Computed values

[DFT-LDA] (0001)-oriented 4H-germanium surface (P6₃/mmc, hexagonal), 6.7 Å film, hydrogen-capped: E_vac − E_VBM = 4.17 eV
[PET-MAD-S 1.6 (machine-learned potential)] InTl₂SbS₄ (I-42m, tetragonal): mean atomic volume = 28.5 Å³ per atom
[DFT (PBEsol)] molybdenum trisulfide (Imma, orthorhombic), neutral molybdenum vacancy (V_Mo), 32-atom cell: near-Fermi-level density of states (DOS, window half-width ≈ 0.4 eV) = 0.579 states/eV per atom
[DFT (PBEsol)] (010)-oriented WTa surface (Cmme, orthorhombic), 4.6 Å film: near-Fermi-level density of states (DOS, window half-width ≈ 0.2 eV) = 1.273 states/eV per atom
[r2SCAN meta-GGA] C49 titanium disilicide: near-Fermi-level density of states (DOS, window half-width ≈ 0.2 eV) = 0.252 states/eV per atom
[GLLB-SC] SnTiHf₂S₈, atomically thin sheet: hole effective mass (harmonic mean over directions) = 0.399 m_0
[r2SCAN meta-GGA] MgCd3Zn2O6 (P3m1): computed widest DOS gap near the Fermi level EF = 0.453 eV, computed E_gap (HOMO-LUMO) = 0.453 eV
[DFT (PBEsol)] titanium diselenide, bismuth dopant on a titanium site (Bi_Ti) in a sheet, 8.33% Bi: thickness between the outermost atoms = 3.208 Å, mean distance between the dopant and its 6 nearest neighbours = 2.827 Å, relative change in area per atom = 4.086 %
[DFT (PBE)] InAu2BiSb2 (R3m), neutral Sb vacancy (10-fold site), 24-atom cell: mean radial displacement of the defect's first coordination shell (positive outward) = -0.123 Å, displacement d_max of the most displaced host atom = 0.863 Å
[HSE06@PBE] ordered ZnS₀.₅Se₀.₅ (R3m, rhombohedral), neutral sulfur interstitial (Sᵢ), 28-atom cell: computed widest DOS gap near the Fermi level EF = 2.734 eV, computed E_gap (HOMO-LUMO) = 2.734 eV
[HSE06@PBE] hafnium germanate (C2/c, monoclinic): computed widest DOS gap near the Fermi level EF = 6.257 eV, computed E_gap (HOMO-LUMO) = 6.257 eV
[DFT (PBEsol)] vacancy-ordered double perovskite cesium hexachlorotungstate(IV), iron dopant on a tungsten site (Fe_W), 1 in 4 (remark: doubtful): near-Fermi-level density of states (DOS, window half-width ≈ 0.4 eV) = 0.707 states/eV per atom, spin polarization near the Fermi level = -15.19 %, M_tot per cell = 1.045 μ_B, max. atomic spin moment ms = 0.988 μ_B